Simulation summary

r2SCAN gives an O atom (bonded to 2 In and 1 Zn; 2.92 Å from the defect) at interstitial H (charge -1; as a hydroxyl; nearest metals Zn at 2.4 Å, In at 2.5 Å, Zn at 2.6 Å, Zn at 3.0 Å and In at 3.0 Å) in amorphous In-Ga-Zn oxide (In:Ga:Zn = 2:1:2) (remark: such values missed their lab check; a learned potential made the glass; it may ionize in a larger cell; metals trap two of the electrons, and in HSE06 such forms are almost never as stable as charge +1; includes a lasting rearrangement of the glass) an oxygen-17 quadrupolar coupling C_Q of -2.86 MHz and an electric-field-gradient (EFG) asymmetry η of 0.15. HSE06 ΔSCF on r2SCAN geometries gives an In atom (neighbours O at 2.14, 2.14, 2.16, 2.18 and 2.34 Å; H at 2.04 Å; nearest metal In at 3.14 Å; 2.04 Å from the defect) at an O vacancy holding one H (charge +1; as H on metal; the missing O was bonded to 4 In; nearest metals In at 2.2 Å, In at 2.3 Å, In at 2.3 Å, In at 2.6 Å and In at 3.9 Å) in In₂O₃ in the amorphous phase (remark: not checked against measurements; a learned potential made the glass; without the cell's charged background, about 0.2 eV higher per unit of positive charge) an indium 3d core-level binding energy minus its mean value in the film without defects of 0.08 eV. rev-vdW-DF2 predicts that CH₂CHCH₂* on Si-terminated NiSi₂(111) precovered with 7.8 Si*/nm² (surface cell area 1.15 nm²) (remark: the surface itself rearranges) has a net charge of the adsorbed species by Bader analysis of -1.74 e, a work function change upon adsorption, ΔΦ of -0.33 eV and a highest-frequency harmonic mode of the adsorbate of 2955 cm^-1. RPBE on r2SCAN+rVV10 geometries predicts that a ferroelectric o-phase (Pca21) ZrO₂ (001) layer between two grounded Mo (110) contacts (8 cation planes thick, bcc Mo strained to fit the film, abrupt single-domain model, polarization counted from cubic fluorite, with 1 O removed for each outermost cation at its top interface, polarized toward the top interface) (remark: the same calculation in HSE06 missed its lab check) has a φBn at the interface where P points from the electrode into the film of 1.13 eV, a Schottky barrier for electrons ΦBn (P toward the contact) of 0.37 eV, a p-type SBH (polarization away from the interface) of 2.82 eV and a hole Schottky barrier height with polarization pointing toward the interface of 3.58 eV.